Q: What does DFT-PBEsol give for the (0001) surface of NiCu2 (P-3m1) (12.2 Å film)?
A: The electronic DOS in a window of about ±0.2 eV centered on the Fermi energy is 0.611 states/eV per atom.

Task: estimate the DFT (LDA) result for La₂Y₂PtCu₃ (Pmm2) (remark: doubtful: it includes the strain energy of another functional's geometry).
Answer: enthalpy of formation -0.40 eV per atom

Q: What does DFT-PBEsol give for neutral Pt_Zr in ZrMnPt₂ (P4/mmm) (32-atom cell, chemical potentials of the pure elements)?
A: The E_form is 2.00 eV.

Task: estimate the r2SCAN+rVV10 result for neutral V_Mn in YMnGe (Pnma) (24-atom cell, chemical potentials of the pure elements) (remark: doubtful: it includes the strain energy of another functional's geometry).
Answer: E_form 1.06 eV

Q: What does PET-OMat-S (machine-learned potential) give for ScIrCoGa (F-43m)?
A: The B0 is 170 GPa.

Task: estimate the BEEF-vdW result for a two-dimensional structure of Hf₂VS₄Te₂ (C2/m) (1-layer).
Answer: spin polarization ratio near the Fermi energy 81.61 % and maximum local spin moment 1.530 μB

Q: What does PBEsol+U give for the (100) surface of MgZn2S3 (Cmc21) (5.8 Å film)?
A: The electron affinity (EA) is 3.48 eV.

Q: What does MACE-MPA-0 (machine-learned potential) give for PtGaSi (P4/nmm) (remark: without LO-TO splitting)?
A: The highest phonon wavenumber at q = 0 (without LO–TO splitting) is 299 cm^-1.

Q: What does r2SCAN+SOC give for Ta2Ru3Rh3 (Pm)?
A: The electronic DOS in a window of about ±0.4 eV centered on the Fermi energy is 0.871 states/eV per atom.

Task: estimate the DFT (r2SCAN) result for neutral Pd_Sb (site 3 of 3) in Sr₂PdPt₃Sb₄ (P4̄m2) (supercell size: 30 atoms).
Answer: electronic DOS in a window of about ±0.4 eV centered on the Fermi energy 0.443 states/eV per atom

Q: What does DFT-PBEsol give for Hf_Ti in ZrTiGe (I4/mmm) (1 in every 10 substituted)?
A: The electronic DOS in a window of about ±0.4 eV centered on the Fermi energy is 0.893 states/eV per atom.

Task: estimate the DFT (LDA) result for the (010) surface of PbSnS2 (C2/m) (8.2 Å film).
Answer: calculated electronic band gap 1.13 eV
In experiments on bulk PbSnS2 (Pnma), the optical gap is 1.05 eV.

Q: What does r2SCAN+D3(BJ)+SOC give for CaPtP (P6̄m2)?
A: The calculated electronic band gap is 0.00 eV.

Q: What does DFT (LDA) give for Hg_Ga in SrPtGa (P6₃/mmc) (1 in every 8 substituted)?
A: The electronic DOS in a window of about ±0.4 eV centered on the Fermi energy is 0.538 states/eV per atom.

Q: What does HISS give for Pb_Mo in Zr₂MoRh (P4/mmm) (1 in every 8 substituted)?
A: The electronic DOS in a window of about ±0.4 eV centered on the Fermi energy is 0.568 states/eV per atom.

Task: estimate the DFT-PBEsol result for neutral V_Hg in Cd₂HgO₃ (Cm) (supercell size: 30 atoms) (remark: doubtful: the moment doesn't fit the electron count, so bands are partly filled on this k-mesh).
Answer: calculated ε(lowest unoccupied) − ε(highest occupied) 0.000 eV